Computed values

MACE-MPA-0 (machine-learned potential) predicts that EuPtAl2 [R-3m] has a θ_D from the mean sound velocity of 247.4 K.

DFT (r2SCAN) gives MgY2 [I4/mmm] (in the MgLa2 lattice) a θ_D from the mean sound velocity of 245.7 K.

DFT (PBEsol) predicts that HfTi2PdNi3Sb4 [Pm] has a θ_D from the mean sound velocity of 288.8 K.

DFT (r2SCAN) predicts that LaTlSe2 [R-3m] has a θ_D from the mean sound velocity of 185.9 K.

DFT (r2SCAN) predicts that CaHgAs [C2/m] has a θ_D from the mean sound velocity of 207.1 K.

DFT (r2SCAN) gives Rh5Ag [Cmmm] a θ_D from the mean sound velocity of 406.1 K.

MACE-MPA-0 (machine-learned potential) gives InAl3AsPSb2 [I212121] a θ_D from the mean sound velocity of 283.7 K.

DFT (r2SCAN) gives CsHN2MoO9 [P21/c] a θ_D from the mean sound velocity of 144.2 K.